Computed values

compound  case  theory  remark  new Cl–Ga bond length in the product [Å]  new Nb–O bond length in the product [Å]
bare (010) face of beta-phase Ga$_2$O$_3$  ligand transfer O* + NbCl5 → O-NbCl4* + Cl*, which hands Cl to a top Ga atom (originally bonded to 3 O), in-plane supercell area: 1.37 nm2  r2SCAN+rVV10  includes a rearrangement of the surface; the surface is metastable, as it has a lower form  2.27  1.81